Computed values

Q: What does DFT (r2SCAN) give for Y2Mn2Ni15 in R-3m, no. 166?
A: The nearest neighbours (Ni–Ni) is 2.38 Å, the nearest neighbours (Mn–Mn) is 2.49 Å and the nearest neighbours (Y–Ni) is 2.93 Å.

Task: estimate the DFT (r2SCAN) result for Sc2Fe3Si in R-3m.
Answer: nearest neighbours (Fe–Si) 2.48 Å and nearest neighbours (Sc–Fe) 2.91 Å

Q: What does r2SCAN+rVV10 give for YbBr2 in Pnnm, no. 58?
A: The nearest neighbours (Yb–Br) is 2.87 Å.

Task: estimate the r2SCAN+U result for BaPr2CuO5 in P4/mbm.
Answer: nearest neighbours (Cu–O) 1.93 Å, nearest neighbours (Pr–O) 2.37 Å and nearest neighbours (Ba–O) 2.93 Å

Task: estimate the DFT (r2SCAN) result for LaRh2Al2 in I4/mmm, no. 139.
Answer: nearest neighbours (Rh–Al) 2.51 Å and nearest neighbours (La–Rh) 3.18 Å

Task: estimate the DFT (r2SCAN) result for TiZn2Ga in P4/mmm, no. 123.
Answer: nearest neighbours (Ti–Ga) 2.71 Å and nearest neighbours (Zn–Zn) 2.71 Å

Task: estimate the DFT (r2SCAN) result for Fr3LiF4 in C2/m, no. 12.
Answer: nearest neighbours (Li–F) 1.88 Å and nearest neighbours (Fr–F) 2.96 Å

Task: estimate the r2SCAN+U+rVV10 result for Cu(H3PO4)2(H2PO4)2 in P-1, no. 2.
Answer: nearest neighbours (H–O) 0.98 Å, nearest neighbours (P–O) 1.51 Å and nearest neighbours (Cu–O) 1.94 Å

Q: What does DFT (r2SCAN) give for Cs2DyNp3O12 in R-3m, no. 166?
A: The nearest neighbours (Np–O) is 1.92 Å, the nearest neighbours (Dy–O) is 2.25 Å and the nearest neighbours (Cs–O) is 3.41 Å.

Task: estimate the DFT (r2SCAN) result for AgRuO4 in P-1, no. 2.
Answer: nearest neighbours (O–O) 1.41 Å, nearest neighbours (Ru–O) 1.76 Å and nearest neighbours (Ag–O) 2.20 Å

Task: estimate the DFT (r2SCAN) result for MgZn3Ga in P21/m, no. 11.
Answer: nearest neighbours (Zn–Ga) 2.46 Å, nearest neighbours (Zn–Zn) 2.52 Å and nearest neighbours (Mg–Ga) 2.82 Å

Task: estimate the DFT (r2SCAN) result for NbSnSb in Fddd, no. 70.
Answer: nearest neighbours (Nb–Nb) 2.83 Å, nearest neighbours (Nb–Sn) 2.89 Å and nearest neighbours (Sb–Sb) 2.92 Å

Q: What does r2SCAN+rVV10 give for La6Sb3AsP2 in C2/m, no. 12?
A: The nearest neighbours (La–P) is 3.06 Å, the nearest neighbours (La–As) is 3.10 Å and the nearest neighbours (La–Sb) is 3.22 Å.

Q: What does DFT (r2SCAN) give for YScZn4 in F-43m, no. 216?
A: The nearest neighbours (Zn–Zn) is 2.65 Å, the nearest neighbours (Sc–Zn) is 3.12 Å and the nearest neighbours (Y–Zn) is 3.12 Å.

Q: What does DFT (r2SCAN) give for CsAsF4 in P21, no. 4?
A: The nearest neighbours (As–F) is 1.76 Å and the nearest neighbours (Cs–F) is 3.05 Å.

Q: What does r2SCAN+rVV10 give for C18H18N4O4 in P-1, no. 2?
A: The nearest neighbours (C–H) is 1.08 Å, the nearest neighbours (O–N) is 1.23 Å, the nearest neighbours (C–N) is 1.27 Å and the nearest neighbours (C–C) is 1.38 Å.

Task: estimate the r2SCAN+rVV10 result for ordered Cs0.2K0.8Cl in Immm, no. 71.
Answer: nearest neighbours (K–Cl) 3.08 Å and nearest neighbours (Cs–Cl) 3.22 Å

Task: estimate the DFT (r2SCAN) result for Sr4AgIn12 in Im-3m, no. 229.
Answer: nearest neighbours (Ag–In) 2.88 Å, nearest neighbours (In–In) 3.17 Å and nearest neighbours (Sr–In) 3.46 Å

Q: What does DFT (r2SCAN) give for SrCa8Rh2 in C2/m, no. 12?
A: The nearest neighbours (Ca–Rh) is 2.81 Å and the nearest neighbours (Sr–Ca) is 3.86 Å.

Task: estimate the r2SCAN+rVV10 result for Sc2GeBr2 in R-3m.
Answer: nearest neighbours (Sc–Ge) 2.69 Å and nearest neighbours (Sc–Br) 2.79 Å

Task: estimate the DFT (r2SCAN) result for Ba2AgRhO6 in I4/m, no. 87.
Answer: nearest neighbours (Rh–O) 1.91 Å, nearest neighbours (Ag–O) 2.12 Å and nearest neighbours (Ba–O) 2.74 Å

Q: What does r2SCAN+rVV10 give for C11H14Cl2N2Sn in P-1, no. 2?
A: The nearest neighbours (N–H) is 1.03 Å, the nearest neighbours (H–C) is 1.08 Å, the nearest neighbours (N–C) is 1.32 Å, the nearest neighbours (C–C) is 1.37 Å, the nearest neighbours (Sn–C) is 2.14 Å and the nearest neighbours (H–Cl) is 2.16 Å.

Q: What does r2SCAN+rVV10 give for C10H15N3OS in P-1, no. 2?
A: The nearest neighbours (H–N) is 1.03 Å, the nearest neighbours (C–H) is 1.09 Å, the nearest neighbours (C–N) is 1.16 Å, the nearest neighbours (C–O) is 1.25 Å, the nearest neighbours (C–C) is 1.40 Å and the nearest neighbours (C–S) is 1.74 Å.

Q: What does r2SCAN+U give for Bi2MnCrO6 in P1?
A: The nearest neighbours (Mn–O) is 1.92 Å, the nearest neighbours (Cr–O) is 1.96 Å and the nearest neighbours (Bi–O) is 2.24 Å.

Q: What does DFT (r2SCAN) give for Sr2CoPdN in P4/mmm?
A: The nearest neighbours (Co–N) is 1.78 Å, the nearest neighbours (Sr–N) is 2.68 Å and the nearest neighbours (Sr–Pd) is 3.22 Å.

Q: What does DFT (r2SCAN) give for Sc2Co4GaGe3 in P-4m2, no. 115?
A: The nearest neighbours (Co–Ge) is 2.27 Å, the nearest neighbours (Co–Ga) is 2.37 Å and the nearest neighbours (Sc–Co) is 2.91 Å.

Task: estimate the DFT (r2SCAN) result for YNi2Ga3 in P6/mmm, no. 191.
Answer: nearest neighbours (Ni–Ga) 2.48 Å and nearest neighbours (Y–Ni) 2.99 Å

Task: estimate the DFT (r2SCAN) result for HfPt6Sn in P4/mmm.
Answer: nearest neighbours (Hf–Pt) 2.81 Å, nearest neighbours (Pt–Pt) 2.81 Å and nearest neighbours (Pt–Sn) 2.84 Å

Task: estimate the DFT (r2SCAN) result for perovskite MgNi3C.
Answer: nearest neighbours (Ni–C) 1.89 Å and nearest neighbours (Mg–Ni) 2.68 Å

Q: What does DFT (r2SCAN) give for Y8NiGa2 in C2/m, no. 12?
A: The nearest neighbours (Y–Ni) is 2.87 Å and the nearest neighbours (Y–Ga) is 2.98 Å.

Q: What does DFT (r2SCAN) give for Ni2RuRh5 in I4/mmm, no. 139?
A: The nearest neighbours (Ni–Rh) is 2.65 Å, the nearest neighbours (Rh–Rh) is 2.65 Å and the nearest neighbours (Ru–Rh) is 2.65 Å.

Task: estimate the DFT (r2SCAN) result for Fr2ThF6 in P-62m.
Answer: nearest neighbours (Th–F) 2.28 Å and nearest neighbours (Fr–F) 3.04 Å